At the DFT (PBEsol) level, rhombohedral Ca1 Mn1 O6 Si2 [R-3, rhombohedral] (uniaxial ε_[11-20] = -3%, ε⊥ = 0) (remark: doubtful: two programs disagree under PBEsol) shows a strain energy Es of 6.570 meV/atom.
At the PET-MAD-S 1.6 (machine-learned potential) level, orthorhombic Pb3 Si3 Sn2 [Cmm2, orthorhombic] (ε_biax = -0.5% in the (001) plane) shows a strain energy Es of 0.324 meV/atom and an average in-plane stress (σxx + σyy)/2 (tensile > 0) of -0.320 GPa.
According to CHGNet 0.3.0 (machine-learned potential), SnSi3 [R-3m] (-3% biaxial strain in the (0001) plane) has a strain energy Es of 9.754 meV/atom and an average in-plane stress (σxx + σyy)/2 (tensile > 0) of -2.318 GPa.
At the r2SCAN+SOC level, tetragonal zinc tin antimonide [I-42d, tetragonal] (+1.5% (110) biaxial strain, out-of-plane dimension fixed) shows a strain energy Es of 4.839 meV/atom and an average in-plane stress (σxx + σyy)/2 (tensile > 0) of 1.593 GPa.
According to r2SCAN meta-GGA, Rb2PdHg2Cl8 [C2/m] (+0.75% shear strain between [010] and [001]) has a strain energy Es of 0.024 meV/atom and a shear stress σs of 0.020 GPa.
According to rVV10, trigonal Pt1 Se6 Sn2 [P-31m, trigonal] (ε_biax = +1.5% in the (0001) plane) has a strain energy Es of 3.701 meV/atom and an average in-plane stress (σxx + σyy)/2 (tensile > 0) of 1.523 GPa.
According to rev-vdW-DF2, rhombohedral Br2 Cs1 In1 [R-3m, rhombohedral] (ε_biax = +1.5% in the (0001) plane) has a strain energy Es of 0.740 meV/atom and an average in-plane stress (σxx + σyy)/2 (tensile > 0) of 0.177 GPa.
At the GFN1-xTB (tight binding) level, In4P2AsSb [P3m1] (-3% biaxial strain in the (0001) plane, other dimensions held) shows a strain energy Es of 21.91 meV/atom and an average in-plane stress (σxx + σyy)/2 (tensile > 0) of -4.365 GPa.